Calculated properties

When YCu2GaAl (Imm2) is calculated with DFT-r2SCAN, the plasma frequency is 5.81 eV, the rms Fermi velocity is 6.77 ×10⁵ m/s, the resistivity times mean free path is 10.4 ×10⁻¹⁶ Ω m², the lowest plasma frequency is 5.48 eV, the highest plasma frequency is 6.16 eV and the resistivity times mean free path along best axis is 8.99 ×10⁻¹⁶ Ω m². We ran r2SCAN+rVV10 on Ba$_2$Pt$_4$Bi$_3$Sb (P-4m2) and found that its unscreened plasma energy of free electrons is 3.80 eV, its least unscreened plasma energy over polarisations is 1.88 eV, its lowest plasmon is 11.28 eV, its plasmonic quality −ε1/ε2 at 633 nm is 0.23, its sunlight absorbed by an opaque piece is 45 % and its daylight through a 10 nm film is 38 %. When Li$_4$TaN$_3$ (Ibca) is calculated with r2SCAN with spin–orbit coupling, the r2SCAN gap with the coupling is 3.12 eV. When Ag2IrCl6 (R-3) is calculated with DFT-HSE06, the sizes of the largest moments within atomic spheres (Ir) is 0.52 μB. When La$_2$Ni$_{12}$P$_7$ (P-6) is calculated with DFT-r2SCAN, the interband ε2 (0.5 eV) is 93, the interband ε2 (0.75 eV) is 48, the interband ε2 (1 eV) is 43, the interband ε2 (1.25 eV) is 26, the interband ε2 (1.5 eV) is 21 and the interband ε2 (2 eV) is 13. We ran DFT-r2SCAN on MgTi2FeIr2Al2 (P-4m2) and found that its volume is 14 Å³/atom. We ran r2SCAN+rVV10 on La2Sc2CBi2 (I4/mmm) and found that its states at the Fermi level is 0.62 per eV per atom. We ran DFT-r2SCAN on La$_3$PdZn$_2$ (P4/mmm) and found that its formation energy is -0.5 eV/atom. When Li$_2$CaUSe$_4$ (P2/m) is calculated with DFT-r2SCAN, the largest spin moment within a sphere is 2.00 μB. When Ba$_4$P (Fdd2) is calculated with r2SCAN+rVV10, the log moment slope with log volume is -0.54 and the hydrostatic bulk modulus is 13.1 GPa. We ran DFT-r2SCAN on CmPO$_4$ (P2$_1$/c) and found that its volume is 12 Å³/atom. When Ti2ICl3 (Pmn21) is calculated with DFT-HSE06, the theoretical least direct gap is 2.77 eV and the theoretical band gap with spin-orbit coupling is 2.59 eV.